RbSrCl2Br in P4/mbm, (101) surface, 7.0 Å film | hybrid DFT (HSE06) (remark: doubtful: the cells may differ in a second way, such as a distortion that only some of them made, so their differences needn't come from the stated change) | electron affinity (EA): 1.40 eV
Sc2C(10-10) in P-3m1, #164, 5.7 Å film | hybrid DFT (HSE06) | workfunction: 2.72 eV